Q: What does r2SCAN+SOC give for ordered PtI₀.₇₅Br₁.₂₅ (P1) (remark: doubtful: it includes the strain energy of another functional's geometry)?
A: The energy of mixing ΔE_mix (reference states: PtI₂ and PtBr₂, both in space group P21/c) is 8.309 meV per atom.

Q: What does WC give for ordered PtI₀.₅Br₁.₅ (P1) (remark: doubtful: it includes the strain energy of another functional's geometry)?
A: The energy of mixing ΔE_mix (reference states: PtI₂ and PtBr₂, both in space group P21/c) is 4.680 meV per atom.